crystal  symmetry  method  result
tetragonal SnRhNiLaAs  P4/nmm  r²SCAN  La-site V$_{zz}$ -5.88 ×10²¹ V/m²; La-site field-gradient asymmetry parameter 0.00; modulus of the lanthanum nuclear quadrupole coupling e²Qq/h 29.3 MHz; highest ν$_{NQR}$(La) 6.27 MHz; Ni-site V$_{zz}$ -1.75 ×10²¹ V/m²; Ni-site field-gradient asymmetry parameter 0.00
cubic Cr$_{4}$GaZnS$_{8}$  F$\bar{4}$3m  r²SCAN  Zn-site V$_{zz}$ 0.00 ×10²¹ V/m²; Ga-site V$_{zz}$ 0.00 ×10²¹ V/m²; Cr-site V$_{zz}$ -0.89 ×10²¹ V/m²; Cr-site field-gradient asymmetry parameter 0.00; modulus of the chromium nuclear quadrupole coupling e²Qq/h 3.21 MHz; highest ν$_{NQR}$(Cr) 1.61 MHz
CsRb2I2Br  I4/mmm  r2SCAN+rVV10  Cs-site V$_{zz}$ -0.49 ×10²¹ V/m²; Cs-site field-gradient asymmetry parameter 0.00; modulus of the cesium nuclear quadrupole coupling e²Qq/h 0.041 MHz; highest ν$_{NQR}$(Cs) 0.009 MHz; Rb-site V$_{zz}$ 0.149 ×10²¹ V/m²; Rb-site field-gradient asymmetry parameter 0.00
tetragonal Ga$_{4}$Pt$_{3}$Sr  P4/mmm  r²SCAN  Sr-site V$_{zz}$ 5.73 ×10²¹ V/m²; Sr-site field-gradient asymmetry parameter 0.00; modulus of the strontium nuclear quadrupole coupling e²Qq/h 42.3 MHz; highest ν$_{NQR}$(Sr) 7.04 MHz; Ga-site V$_{zz}$ -1.37 ×10²¹ V/m²; Ga-site field-gradient asymmetry parameter 0.28